r2SCAN, on the structure from B3LYP, of the electrons alone, at long wavelengths gives CaBeGe₂As₄ [I4̄] a r2SCAN refractive index of 3.542 and a r2SCAN birefringence of 0.185.